Task: estimate the HSE06 on r2SCAN geometries result for the inversion domain boundary of the type IDB* on (11-20) in BeO [P63mc] (remark: not checked against measurements).
Answer: planar fault energy 224 mJ/m²

Q: What does PBEsol on r2SCAN geometries give for the extrinsic (extra-plane) stacking fault on (111) in indium monoarsenide [F-43m, #216] (remark: not checked against measurements)?
A: The planar fault energy is 31.2 mJ/m².

Q: What does RPBE on r2SCAN geometries give for the superlattice intrinsic stacking fault on the (111) plane of Cu3Au [Pm-3m, #221] (with a shift of 1/3[-1-12], under 2% compressive biaxial strain in the plane) (remark: the same calculation in r2SCAN missed its lab check)?
A: The planar fault energy is 31.9 mJ/m².

Q: What does LDA on r2SCAN geometries give for the growth-type intrinsic stacking fault (I1) on (0001) in rhenium [P6_3/mmc, #194] (under 3% tensile strain along the plane's normal, counting the work against that constant stress) (remark: not checked against measurements)?
A: The planar fault energy is 81.1 mJ/m².

Task: estimate the PBEsol on r2SCAN geometries result for the antiphase boundary on (110) in ZnSe [F-43m] (after sliding sideways from the ideal structure) (remark: not checked against measurements).
Answer: planar fault energy 1755 mJ/m²

Q: What does HSE06 on r2SCAN geometries give for the I2 stacking fault on (0001) in InN [P63mc] (with 2×10²⁰ free electrons per cm³) (remark: not checked against measurements)?
A: The planar fault energy is 97.8 mJ/m².

Task: estimate the LDA on r2SCAN geometries result for the (112) APB in boron monoarsenide [F-43m, #216] (mean of two inequivalent boundaries) (remark: not checked against measurements).
Answer: planar fault energy 726 mJ/m²

Q: What does PBEsol on r2SCAN geometries give for the (111) coherent twin boundary in metallic silver [Fm-3m, #225] (under 2% compressive biaxial strain in the plane) (remark: not checked against measurements)?
A: The planar fault energy is 10.3 mJ/m².

Task: estimate the LDA on r2SCAN geometries result for the (112) APB in CuBe [Pm-3m, #221] (with a shift of 1/2[11-1]) (remark: the same calculation in r2SCAN missed its lab check).
Answer: planar fault energy 396 mJ/m²

Task: estimate the RPBE on r2SCAN geometries result for the (10-11) coherent twin boundary in elemental magnesium [P6_3/mmc, #194] (remark: not checked against measurements).
Answer: planar fault energy 81.8 mJ/m²

Q: What does PBEsol on r2SCAN geometries give for the stacking fault (4,2) on (0001) in SiC [P63mc] (4H polytype, Zhdanov numbers counted towards the Si face) (remark: not checked against measurements)?
A: The planar fault energy is 8.1 mJ/m².

Q: What does RPBE on r2SCAN geometries give for the extrinsic (extra-plane) stacking fault on (0001) in zinc metal [P6_3/mmc, #194] (remark: not checked against measurements)?
A: The planar fault energy is 138 mJ/m².

Task: estimate the LDA on r2SCAN geometries result for the I2 stacking fault on (0001) in GaN [P63mc] (under 3% tensile strain along the plane's normal, counting the work against that constant stress) (remark: not checked against measurements).
Answer: planar fault energy 34.9 mJ/m²

Task: estimate the PBEsol on r2SCAN geometries result for the (110) APB in aluminium arsenide [F-43m, #216] (after sliding sideways from the ideal structure, under 2% tensile biaxial strain in the plane) (remark: not checked against measurements).
Answer: planar fault energy 795 mJ/m²

Task: estimate the LDA on r2SCAN geometries result for the (111) coherent twin boundary with a cation twin plane in lead monotelluride [Fm-3m, #225] (remark: not checked against measurements).
Answer: planar fault energy 202 mJ/m²

Q: What does LDA on r2SCAN geometries give for the I1 stacking fault on (0001) in Be [P63/mmc] (remark: not checked against measurements)?
A: The planar fault energy is 230 mJ/m².

Task: estimate the RPBE on r2SCAN geometries result for the intrinsic SF on (111) in platinum [Fm-3m, #225] (under 3% tensile strain along the plane's normal, counting the work against that constant stress) (remark: not checked against measurements).
Answer: planar fault energy 197 mJ/m²

Task: estimate the LDA on r2SCAN geometries result for the intrinsic SF on (111) in gallium(III) antimonide [F-43m, #216] (with 10×10²⁰ free holes per cm³) (remark: not checked against measurements).
Answer: planar fault energy 44.9 mJ/m²

Task: estimate the HSE06 on r2SCAN geometries result for the intrinsic SF on (111) in indium monophosphide [F-43m, #216].
Answer: planar fault energy 17.3 mJ/m²

Q: What does DFT (r2SCAN) give for the (110) stacking fault in tungsten silicide [I4/mmm, #139] (with a shift of 1/4[1-11], under 3% compressive strain along the plane's normal, counting the work against that constant stress) (remark: this method missed its lab check)?
A: The planar fault energy is 399 mJ/m².

Task: estimate the HSE06 on r2SCAN geometries result for the (112) APB in gallium monophosphide [F-43m, #216] (after sliding sideways from the ideal structure, mean of two inequivalent boundaries) (remark: not checked against measurements; the cell has little or no gap; the two boundaries charge each other, so it depends on their spacing).
Answer: planar fault energy 913 mJ/m²

Q: What does DFT (r2SCAN) give for the (110) APB in ruthenium monoaluminide [Pm-3m, #221] (with a shift of 1/2[1-11], after sliding sideways from the ideal structure, under 2% tensile biaxial strain in the plane) (remark: this method missed its lab check)?
A: The planar fault energy is 656 mJ/m².

Task: estimate the PBEsol on r2SCAN geometries result for the extrinsic (extra-plane) stacking fault on (111) in zinc monosulfide [F-43m, #216] (remark: not checked against measurements).
Answer: planar fault energy 12.0 mJ/m²

Q: What does PBEsol on r2SCAN geometries give for the (111) coherent twin boundary in zinc telluride [F-43m, #216] (a rotation twin, under 2% tensile biaxial strain in the plane) (remark: not checked against measurements)?
A: The planar fault energy is 14.2 mJ/m².